{"compound": "wurtzite GaN with Sc on 16.7% of the cation sites", "system": "(0001) film at +2% biaxial strain, one quasi-random Ga40Sc8N48 cell, lowest unconstrained path found for polarization reversal in 48 formula units", "method": "r2SCAN+rVV10", "remark": "not checked against measurements", "energy barrier to polarisation reversal, ΔEb [meV per formula unit]": 91.8}
{"compound": "polar o-ZrO2 with 25% of the cations replaced by Ti", "system": "σ = 0, Zr24Ti8O64 SQS (one configuration), homogeneous P reversal through Pbcm, O anions traversing the metal planes", "method": "PBEsol", "remark": "not checked against measurements", "energy barrier to polarisation reversal, ΔEb [meV per formula unit]": 91.7, "ΔE(reversed − initial), same dopant site occupancy [meV per formula unit]": -2.2, "Ps along c (ΔP/2) [μC cm⁻²]": 71.4}
{"compound": "polar Pca2₁ phase of HfO2 with 18.8 cat.% In and compensating vacancies on 4.69% of O sites", "system": "stress-free boundary conditions, one quasirandom Hf26In6O61 simulation cell, whole-cell polarization switching that swaps polar and spacer layers", "method": "HSE06 on r2SCAN+rVV10 geometries", "remark": "not checked against measurements", "energy barrier to polarisation reversal, ΔEb [meV per formula unit]": 48.1}
{"compound": "polar orthorhombic (Pca21) HfO2 with Y on 3.12% of the cation sites and F on 1.56% of the anion sites", "system": "stress-free, one quasi-random Hf31YO63F cell, uniform polarization reversal with the polar and spacer layers swapping roles", "method": "LDA", "remark": "not checked against measurements; another path to the same state is lower", "energy barrier to polarisation reversal, ΔEb [meV per formula unit]": 137.7}
{"compound": "polar Pca2₁ phase of ZrO2 with 3.12 cat.% Ca and compensating vacancies on 1.56% of O sites", "system": "σ = 0, Zr31CaO63 SQS (one configuration), lowest path found for P reversal of 32 f.u., no constraint on the path", "method": "PBEsol", "remark": "not checked against measurements", "energy barrier to polarisation reversal, ΔEb [meV per formula unit]": 25.6}
{"compound": "lanthanum- and germanium-doped Pca2_1 Hf0.5Zr0.5O2 with the two dopants on 6.25% and 3.12% of the cation sites respectively and 1.56% of the O sites vacant for charge compensation", "system": "unstressed, one Zr15Hf14La2GeO63 SQS, uniform polarization inversion, polar → tetragonal → reversed polar", "method": "r2SCAN", "remark": "not checked against measurements; includes an atom's hop to another site", "energy barrier to polarisation reversal, ΔEb [meV per formula unit]": 36.0, "ΔE(reversed − initial), same dopant site occupancy [meV per formula unit]": -3.7, "Ps along c (ΔP/2) [μC cm⁻²]": 45.0}
{"compound": "polar orthorhombic (Pca21) ZrO2 with Ca on 3.12% of the cation sites and compensating vacancies on 1.56% of the O sites", "system": "(111) film at -2% biaxial strain, one quasi-random Zr31CaO63 cell, uniform polarization reversal with the polar and spacer layers swapping roles", "method": "PBEsol", "remark": "not checked against measurements", "energy barrier to polarisation reversal, ΔEb [meV per formula unit]": 37.7, "ΔE(reversed − initial), same dopant site occupancy [meV per formula unit]": 27.9, "Ps along c (ΔP/2) [μC cm⁻²]": 51.9}
{"compound": "w-AlN with 25% B on the cation sublattice, ordered as complete columns parallel to c", "system": "mechanically free, Al36B12N48 cell, lowest of the unconstrained pathways found for reversing the polarization of 48 formula units", "method": "r2SCAN", "remark": "not checked against measurements", "energy barrier to polarisation reversal, ΔEb [meV per formula unit]": 82.8}
{"compound": "polar Pca2₁ phase of ZrO2 with 3.12 cat.% Mn and compensating vacancies on 1.56% of O sites", "system": "stress-free boundary conditions, one quasirandom Zr31MnO63 simulation cell, whole-cell polarization switching that swaps polar and spacer layers", "method": "PBEsol", "remark": "not checked against measurements", "energy barrier to polarisation reversal, ΔEb [meV per formula unit]": 41.3, "ΔE(reversed − initial), same dopant site occupancy [meV per formula unit]": 18.2, "Ps along c (ΔP/2) [μC cm⁻²]": 51.0}
{"compound": "polar orthorhombic (Pca21) ZrO2 with Ce on 12.5% of the cation sites, with the dopants filling adjacent cation planes in turn, normal to the polar phase's b axis", "system": "stress-free, Zr28Ce4O64 cell, lowest unconstrained path found for polarization reversal in 32 formula units", "method": "r2SCAN", "remark": "not checked against measurements", "energy barrier to polarisation reversal, ΔEb [meV per formula unit]": 18.8}
{"compound": "wurtzite AlN with Zn on 25% of the cation sites and W on 8.33% of the cation sites", "system": "stress-free, one quasi-random Al32Zn12W4N48 cell, lowest unconstrained path found for polarization reversal in 48 formula units", "method": "HSE06 on r2SCAN+rVV10 geometries", "remark": "not checked against measurements", "energy barrier to polarisation reversal, ΔEb [meV per formula unit]": 81.2}
{"compound": "polar orthorhombic (Pca21) HfO2 with La on 6.25% of the cation sites and compensating vacancies on 1.56% of the O sites, with the dopants filling adjacent cation planes in turn, normal to the polar phase's c axis", "system": "stress-free, Hf30La2O63 cell, uniform polarization reversal with oxygen crossing the cation planes, through Pbcm", "method": "r2SCAN+rVV10", "remark": "not checked against measurements", "energy barrier to polarisation reversal, ΔEb [meV per formula unit]": 142.1, "ΔE(reversed − initial), same dopant site occupancy [meV per formula unit]": -0.1, "Ps along c (ΔP/2) [μC cm⁻²]": 63.5}
{"compound": "polar orthorhombic (Pca21) ZrO2 with Sb on 12.5% of the cation sites and compensating vacancies on 3.12% of the O sites", "system": "stress-free, one quasi-random Zr28Sb4O62 cell, lowest unconstrained path found for polarization reversal in 32 formula units", "method": "r2SCAN", "remark": "not checked against measurements; its saddle is one of uniform reversal", "energy barrier to polarisation reversal, ΔEb [meV per formula unit]": 25.8}
{"compound": "wurtzite ZnO with Cd on 50% of the cation sites", "system": "stress-free, one quasi-random Zn24Cd24O48 cell, lowest unconstrained path found for polarization reversal in 48 formula units", "method": "PBEsol", "remark": "not checked against measurements", "energy barrier to polarisation reversal, ΔEb [meV per formula unit]": 46.1}
{"compound": "polar o-ZrO2 with 3.12% of the cations replaced by C", "system": "σ = 0, Zr31CO64 SQS (one configuration), lowest path found for P reversal of 32 f.u., no constraint on the path", "method": "LDA", "remark": "not checked against measurements", "energy barrier to polarisation reversal, ΔEb [meV per formula unit]": 68.8}
{"compound": "polar o-Hf0.5Zr0.5O2 with 3.12% of the cations replaced by C", "system": "σ = 0, Zr16Hf15CO64 SQS (one configuration), lowest path found for P reversal of 32 f.u., no constraint on the path", "method": "r2SCAN", "remark": "not checked against measurements", "energy barrier to polarisation reversal, ΔEb [meV per formula unit]": 64.5}